According to DFT-PBEsol, the Ta-Mo compound Ta4Mo3 in #191 has a lowest q = 0 optical phonon frequency ν_opt (minus sign if imaginary) of 91.47 1/cm. According to DFT-PBEsol, Mg3CdTe4 in P-43m (-1.5% uniaxial strain along [111]) has a lowest q = 0 optical phonon frequency ν_opt (minus sign if imaginary) of 38.80 1/cm, a Tr(κL)/3 at 300 K of 5.138 W m-1 K-1, a lattice contribution to the thermal conductivity normal to the c axis at 300 K of 5.199 W m-1 K-1, a κL along the c axis at 300 K of 5.017 W m-1 K-1 and an average lattice thermal conductivity of the isotopically pure crystal at 300 K of 5.233 W m-1 K-1. At the hybrid DFT (HSE06) level, the cadmium palladium platinum hydride Cd2PdPtH8 in #12 shows a lowest q = 0 optical phonon frequency ν_opt (minus sign if imaginary) of -98.23 1/cm. At the PET-OMAD-S (machine-learned potential) level, BiGaF6 in R-3 (+1% biaxial strain in the (11-20) plane) shows a lowest q = 0 optical phonon frequency ν_opt (minus sign if imaginary) of 87.59 1/cm. At the DFT-PBEsol level, Ga5Al2As4Sb3 in #160 ((10-10)-plane biaxial strain: -0.5%) shows a lowest q = 0 optical phonon frequency ν_opt (minus sign if imaginary) of 29.42 1/cm. At the optB86b-vdW level, F in C2/m (at 3 GPa) shows a lowest q = 0 optical phonon frequency ν_opt (minus sign if imaginary) of 101.2 1/cm. According to hybrid DFT (HSE06), Sn3Si2Ge in #44 (ε_biax = -1.5% in the (001) plane, all other strains zero) has a lowest q = 0 optical phonon frequency ν_opt (minus sign if imaginary) of 63.31 1/cm. At the DFT-PBEsol level, Cd5SSe2Te2 in #160 shows a lowest q = 0 optical phonon frequency ν_opt (minus sign if imaginary) of 36.75 1/cm.